First-principles data

As1 Au1 Cs2 Mg1 [P4/nmm]; r²SCAN; enthalpy of formation: -0.59 eV per atom
Au7 Pd1 [I4/mmm]; r²SCAN; enthalpy of formation: -0.05 eV per atom